First-principles data

SrNbAsO$_{6}$ (P312) by r²SCAN => ΔE$_{hull}$ 71 meV atom⁻¹, E$_{coh}$ 5.59 eV atom⁻¹, density 4.79 g/cm³
U4Tc7Si6 (Im-3m) by r²SCAN => incompressibility 183 GPa